amorphous ternary oxide containing indium and gallium in a mole ratio of 3 to 1, In atom (bonded to 6 O; 3.19 Å from the defect) at an O vacancy (charge +2; the missing O was bonded to 3 In; nearest metals In at 2.5 Å, In at 2.6 Å, In at 2.9 Å, Ga at 3.1 Å and In at 3.2 Å); LAK on r²SCAN geometries (remark: such values missed their lab check, which had only other elements; a learned potential made the glass; includes a lasting rearrangement of the glass); quadrupole coupling C_Q of ¹¹⁵In: 181 MHz